Calculated properties

formula, theory, D_calc [g/cm³], signed distance to the hull of all other phases (positive above) [meV atom⁻¹], atomisation energy per atom [eV atom⁻¹], Fermi-level density of states [per eV per atom]
B20-type MnGe, r2SCAN, 7.40, 88, 3.62, 0.41